We ran HSE06 on r2SCAN geometries on an O atom (bonded to 3 In; to 4 In without the defect; 3.30 Å from the defect) at an O vacancy holding one H (charge +1; as H on metal; the missing O was bonded to 2 In, 1 Ga and 1 Zn; nearest metals Ga at 1.7 Å, In at 2.2 Å, In at 2.3 Å, Zn at 2.7 Å and Ga at 3.2 Å) in amorphous 3:1:1 indium-gallium-zinc oxide (remark: such values missed their lab check; a learned potential made the glass; includes a lasting rearrangement of the glass) and found that its ¹⁷O QCC (C_Q) is 4.33 MHz.
We ran r2SCAN with semicore states on an O atom (bonded to 3 Ga and 1 Zn at 1.86 to 2.43 Å) in amorphous Ga-Zn oxide (Ga:Zn = 5:1) (defect-free, quenched sample 5) (remark: such values missed their lab check; a learned potential made the glass) and found that its ¹⁷O QCC (C_Q) is 2.12 MHz.
We ran r2SCAN with semicore states on an O atom (bonded to 1 In and 2 Zn at 1.92 to 2.02 Å) in amorphous 1:3:6 indium-gallium-zinc oxide (pristine, quenched model 7) (remark: such values missed their lab check; a learned potential made the glass) and found that its ¹⁷O QCC (C_Q) is 5.52 MHz.
We ran HSE06 on r2SCAN geometries on an O atom (bonded to 2 In and 1 Ga; 3.15 Å from the defect) at interstitial H (charge -1; as H on metal; nearest metals In at 1.8 Å, In at 2.0 Å, In at 2.1 Å, Ga at 3.2 Å and In at 3.5 Å) in amorphous In-Ga oxide (In:Ga = 2:1) (remark: such values missed their lab check; a learned potential made the glass; usually not the lowest form at this charge) and found that its ¹⁷O QCC (C_Q) is 4.77 MHz.
When an O atom (bonded to 1 In, 1 Ga and 1 Zn at 1.81 to 2.13 Å) in amorphous 3:2:1 indium-gallium-zinc oxide (pristine, quenched model 7) is calculated with LAK on r2SCAN geometries (remark: such values missed their lab check; a learned potential made the glass), the ¹⁷O QCC (C_Q) is 4.45 MHz.
When an O atom (bonded to 2 In, 1 Ga and 1 Zn; 2.91 Å from the defect) at an O vacancy holding one H (charge -1; as H on metal; the missing O was bonded to 2 In and 1 Ga; nearest metals In at 1.6 Å, In at 2.1 Å, Ga at 2.4 Å, Zn at 3.6 Å and In at 3.9 Å) in amorphous 10:1:1 indium-gallium-zinc oxide is calculated with HSE06 on r2SCAN geometries (remark: such values missed their lab check; a learned potential made the glass; it may ionize in a larger cell; metals trap two of the electrons, and in HSE06 such forms are almost never as stable as charge +1), the ¹⁷O QCC (C_Q) is 2.02 MHz.
When an O atom (bonded to 3 In and 1 Zn; 3.41 Å from the defect) at interstitial H (charge -1; as a hydroxyl; nearest metals In at 2.4 Å, In at 2.6 Å, Zn at 2.7 Å, Zn at 2.7 Å and In at 2.8 Å) in non-crystalline In-Zn oxide of metal composition In:Zn = 2:1 is calculated with HSE06 on r2SCAN geometries (remark: such values missed their lab check; a learned potential made the glass; it may ionize in a larger cell; metals trap two of the electrons, and in HSE06 such forms are almost never as stable as charge +1), the ¹⁷O QCC (C_Q) is -1.62 MHz.
When an O atom (bonded to 2 In and 1 Ga; 2.59 Å from the defect) at an O vacancy (charge +2; the missing O was bonded to 2 In and 2 Ga; nearest metals In at 2.0 Å, Ga at 2.3 Å, Ga at 2.4 Å, In at 2.5 Å and In at 3.5 Å) in non-crystalline In-Ga oxide of metal composition In:Ga = 1:2 is calculated with HSE06 on r2SCAN geometries (remark: such values missed their lab check; a learned potential made the glass), the ¹⁷O QCC (C_Q) is 6.28 MHz.
We ran DFT-r2SCAN on an O atom (bonded to 1 In, 1 Ga and 1 Zn; 3.51 Å from the defect) at an O vacancy (charge +2; the missing O was bonded to 2 In and 1 Ga; nearest metals In at 2.5 Å, Ga at 2.6 Å, In at 2.6 Å, In at 3.2 Å and In at 3.5 Å) in amorphous 4:1:1 indium-gallium-zinc oxide (remark: such values missed their lab check; a learned potential made the glass) and found that its ¹⁷O QCC (C_Q) is 4.83 MHz and its quadrupole asymmetry parameter η is 0.46.
When an O atom (bonded to 1 In and 2 Ga at 1.85 to 2.09 Å) in amorphous 1:4:1 indium-gallium-zinc oxide (pristine, quenched model 3) is calculated with r2SCAN with semicore states (remark: such values missed their lab check; a learned potential made the glass), the ¹⁷O QCC (C_Q) is 5.59 MHz.
When an O atom (bonded to 1 In and 2 Ga at 1.82 to 2.13 Å) (the 3rd highest in coupling of 3 such) in amorphous In-Ga oxide (In:Ga = 1:5) (defect-free, quenched sample 8) is calculated with LAK on r2SCAN geometries (remark: such values missed their lab check; a learned potential made the glass), the ¹⁷O QCC (C_Q) is -4.83 MHz.
We ran DFT-r2SCAN on an O atom (bonded to 1 Ga and 3 Zn; 3.09 Å from the defect) at interstitial H (charge +1; as a hydroxyl; nearest metals Ga at 2.3 Å, Ga at 2.4 Å, Ga at 2.6 Å, Ga at 3.3 Å and Ga at 3.3 Å) in non-crystalline Ga-Zn oxide of metal composition Ga:Zn = 2:1 (remark: such values missed their lab check; a learned potential made the glass) and found that its ¹⁷O QCC (C_Q) is -3.68 MHz and its quadrupole asymmetry parameter η is 0.25.